First-principles data

We ran r2SCAN+U+rVV10 on Cs4Bi2CuCl12 [C2/m, #12] and found that its cell volume per atom is 30.4 Å^3/atom.
When Y8Ti [I4/mmm, #139] is calculated with r²SCAN, the cell volume per atom is 31.6 Å^3/atom.